Task: estimate the HSE06 hybrid DFT result for a (111)-oriented B-V<sub>2</sub>O<sub>5</sub> surface in C2/c (O termination above O and O, from the bulk band edges).
Answer: ionization energy 8.62 eV

Q: What does r2SCAN meta-GGA give for a (001)-oriented BaPt<sub>2</sub>S<sub>3</sub> surface in P4<sub>1</sub>2<sub>1</sub>2 (S (out of BaS<sub>3</sub>) termination above 2 Pt, from the bulk band edges)?
A: The ionization energy is 5.68 eV.